First-principles data

DFT-r2SCAN predicts that C14 ScRu2 (remark: metallic, and in good metals electrons carry most of the heat) has a ratio of bulk to shear moduli (K/G) of 3.95, a longitudinal acoustic velocity of 5.69 km/s, a shear sound velocity of 2.48 km/s, a Debye sound velocity vD of 2.80 km/s, a T_Debye of 329 K and a minimum phonon thermal conductivity of 0.93 W/(m K).